- wurtzite GaN (#186), Feᵢ center, charge +1, spin 3/2, about C3v symmetry, nucleus: Ga with 4 N at 1.94 to 1.95 Å, 4.04 Å from the atom with the most spin, mean of 3 alike: r²SCAN on HSE06 geometries ⁶⁹Ga nuclear quadrupole coupling eQV_zz/h 6.05 MHz, spin density integrated over the atom's Voronoi cell 0.011 electrons